{"formula": "CsRb2K3TeS2Se3", "sg": "P1", "xc": "DFT (LDA)", "orientationally averaged effective hole mass (harmonic average) [m0]": 2.283}
{"formula": "Ba2SrLa3N3O3", "sg": "Cm", "xc": "vdW-DF2", "remark": "doubtful", "orientationally averaged effective hole mass (harmonic average) [m0]": 1.426}
{"formula": "Mg2CdTeSe2", "sg": "Cc, no. 9", "xc": "DFT (r2SCAN)", "remark": "doubtful", "orientationally averaged effective hole mass (harmonic average) [m0]": 0.472}
{"formula": "Zn2SnTe4", "sg": "P-42m", "xc": "hybrid DFT (HSE06)", "orientationally averaged effective hole mass (harmonic average) [m0]": 0.238}
{"formula": "BaSn3Te4", "sg": "Pm-3m, no. 221", "xc": "DFT-PBEsol", "remark": "doubtful: the gap is so narrow that the bands may be inverted", "orientationally averaged effective hole mass (harmonic average) [m0]": 0.059}
{"formula": "Na3LiZn2Ge2Se8", "sg": "P1", "xc": "DFT-PBEsol", "orientationally averaged effective hole mass (harmonic average) [m0]": 0.634, "Hill-averaged shear modulus GH [GPa]": 8.93, "E_Hill [GPa]": 24.33, "max. Γ phonon freq. (computed cell) [cm^-1]": 326.4, "polycrystalline Poisson's ratio ν (Hill average)": 0.362, "longitudinal sound velocity vl (polycrystalline) [km s⁻¹]": 3.242}
{"formula": "MgHg3Zn2S2Se4", "sg": "P1, no. 1", "xc": "DFT-PBEsol", "remark": "doubtful: the gap is so narrow that the bands may be inverted", "orientationally averaged effective hole mass (harmonic average) [m0]": 0.081}
{"formula": "Sr2PbSnO6", "sg": "P2_1/c, no. 14", "xc": "rev-vdW-DF2", "orientationally averaged effective hole mass (harmonic average) [m0]": 2.123}
{"formula": "CdCN2", "sg": "I-4m2, no. 119", "xc": "DFT (r2SCAN)", "orientationally averaged effective hole mass (harmonic average) [m0]": 0.915}
{"formula": "SbVO4", "sg": "I4_1/amd, no. 141", "xc": "mTASK", "orientationally averaged effective hole mass (harmonic average) [m0]": 0.437}
{"formula": "LiTiPtAl", "sg": "F-43m, no. 216", "xc": "DFT (r2SCAN)", "remark": "doubtful", "orientationally averaged effective hole mass (harmonic average) [m0]": 1.173}
{"formula": "RbKAu2C4", "sg": "P-4m2, no. 115", "xc": "DFT-PBEsol", "remark": "doubtful", "orientationally averaged effective hole mass (harmonic average) [m0]": 0.690}